First-principles data

Compound  Space group  Method  Remark  Result
Ga3AsSb2  No. 156  rVV10  doubtful  density of states within about 0.2 eV of the Fermi level 0.045 states/eV per atom
NiCoHfSi2  No. 119  LDA  -  density of states within about 0.2 eV of the Fermi level 0.753 states/eV per atom; largest spin moment on one atom 0.000 μB
AlZr2C MAX phase  -  WC  -  density of states within about 0.2 eV of the Fermi level 0.340 states/eV per atom
GaNd  No. 63  PBE  -  density of states within about 0.2 eV of the Fermi level 2.478 states/eV per atom; mean Fermi velocity 1.163 10⁵ m/s; spin polarisation near the Fermi level 52.81 %; largest spin moment on one atom 3.159 μB